DFT results

r²SCAN predicts that TaTiRu3Co3 (P4mm) has a length of lattice vector a of 3.721 Å, a lattice parameter c of 7.464 Å, a density ρ of 11.39 g cm⁻³, an average nearest-neighbor distance ⟨d$_{NN}$⟩ of 2.574 Å and an average bond length from Ti to its 12 closest atoms of 2.649 Å.
GGA-PBE gives L10 AuCu (110) (#123) (slab thickness = 12.3 Å) (remark: doubtful) a density of states within about 0.2 eV of the Fermi energy of 0.265 states/eV per atom.